GGA-PBEsol run on Cd₂Hg₄S₃Se₃ [#8] finished: shear modulus (VRH average) = 15.28 GPa, Hill-averaged Young's modulus = 42.01 GPa, Poisson's ratio νH in the Hill approximation = 0.374